Simulation summary

| Compound | Space group | System | Theory | Remark | Result |
|---|---|---|---|---|---|
| Y-Co-Ir-Au compound Y2CoIr2Au | C2/m | - | HSE06 hybrid DFT | - | net magnetic moment μ 0.3 μB/atom |
| cadmium arsenide (CdAs2) | I4_122 | ε_biax = +2% in the (110) plane, all other strains zero | HSE06 hybrid DFT | - | theoretical lowest direct bandgap 1.440 eV; median photon energy of the optical transitions 3.753 eV; strain-induced change in total energy 6.338 meV atom⁻¹; mean biaxial stress (tension positive) 2.088 GPa |
| Sr3Al3Ge2TaO14 | P321 | - | DFT-LDA | - | theoretical lowest direct bandgap 4.087 eV |
| Gd-Ag-In compound Gd2Ag2In | P4/mbm | - | DFT (PBEsol) | - | elastic stiffness c13 60.49 GPa; elastic stiffness c33 86.29 GPa; elastic stiffness c44 39.82 GPa; maximum spin magnetic moment on a single atom 7.042 Bohr magnetons; Poisson's ratio νH in the Hill approximation 0.322; vL (polycrystal) 3.466 km s⁻¹ |
| Pd-Ag compound PdAg | Fd-3m | - | PET-MAD-S 1.6 (machine-learned potential) | - | volume 16 Å^3/atom |
| Hf-Mn-Pd compound Hf3Mn2Pd | P4/mmm | - | PBEsol+DMFT | - | maximum dynamically screened moment of a d shell in the paramagnetic state 0.261 Bohr magnetons; largest unscreened (instantaneous) d-shell local moment 1.793 Bohr magnetons; mass enhancement m*/m 1.260 |
| C6H6IP | P2_1/m | - | DFT-LDA | doubtful: it includes the strain energy of another functional's geometry | formation enthalpy 0.0 eV atom⁻¹ |
| Cu2TiSeTe2 | Cmc2_1 | uniaxially strained by -1.5% along [010] | r2SCAN meta-GGA | - | maximum distance from Te to its first-shell neighbors 2.896 Å |
| Pb2CdS2Se | Imm2 | strained +2.25% in shear between [001] and [100] | optB86b-vdW | - | average electron effective mass 0.18 mₑ |
| Pb2SeTe | Fd-3m | - | GFN1-xTB (tight binding) | - | volume 28 Å^3/atom |
| uranium iron sulfide (UFeS3) | Cmcm | uniaxially strained by +2.4% along [001] | HSE06 hybrid DFT | doubtful: it relaxed to a cell whose proportions differ from the given one's by over 8% | volume 20 Å^3/atom |
| PbSrPBr | R3m | - | vdW-DF-cx | - | average electron effective mass 0.28 mₑ |
| Ag-Ga-Sn compound AgGa6Sn | Amm2 | - | r2SCAN meta-GGA | - | theoretical E_gap 0.0 eV |
| lutetium indium silicide (Lu2InSi2) | Immm | with the lattice vectors of Lu2AlSi2 | HSEsol+SOC | - | density of states N(E) averaged over approximately EF ± 0.2 eV 0.285 states/eV per atom |
| titanium zirconium molybdenum carbide (Ti2ZrMoC4) | C2/m | - | HSE06 hybrid DFT | - | theoretical E_gap 0.0 eV |
| Bi2SbS2 | C2/m | +4.5% biaxial strain in the (001) plane, other dimensions held | HSE06 hybrid DFT | - | theoretical lowest direct bandgap 0.928 eV; strain-induced change in total energy 17.48 meV atom⁻¹; mean biaxial stress (tension positive) 2.139 GPa |
| Y-Ir-Ag-Au compound Y6Ir4AgAu | I4/mmm | with the lattice vectors of Y6Cu4AgAu | MACE-MPA-0 (machine-learned potential) | - | compression modulus 88 GPa |
| V4Re | I4/m | - | DFT (PBEsol) | - | volume 13 Å^3/atom |
| Pt-Cu-Al compound Pt3Cu2Al | Cmmm | - | DFT (PBEsol) | - | compression modulus 220 GPa |
| Mg-Co-Al compound Mg5Co6Al | Immm | - | AM05 | doubtful: the result may owe much to the strain of another method's geometry | net magnetic moment μ 0.5 μB/atom |
| Ba2Mo2NO5 | P4/mmm | - | MS-PBEl | - | volume 13 Å^3/atom |
| Mn-Sn compound Mn3Sn | P6_3/mmc | 4 GPa | MACE-MPA-0 (machine-learned potential) | - | volume 13 Å^3/atom |
| iron germanide (Fe5Ge) | P4/mmm | - | AM05 | - | net magnetic moment μ 1.9 μB/atom |
| strontium scandium oxide (SrSc2O4) | Ama2 | - | DFT (PBEsol) | doubtful: two programs disagree under PBEsol | formation enthalpy -3.2 eV atom⁻¹ |